Computed values

Q: What does detailed balance with unit sticking on r²SCAN+rVV10//rev-vdW-DF2 give for adsorbed H$_2$O on the Al-terminated ZrAl$_3$(110) slab in the D0₂₃ structure (remark: the same calculation in rev-vdW-DF2 missed its lab check on binding energies)?
A: The common logarithm of the desorption rate coefficient k$_{des}$ in s⁻¹ at 200 °C is 8.6, the common logarithm of the desorption rate coefficient k$_{des}$ in s⁻¹ at 300 °C is 9.7 and the common logarithm of the desorption rate coefficient k$_{des}$ in s⁻¹ at 400 °C is 10.4.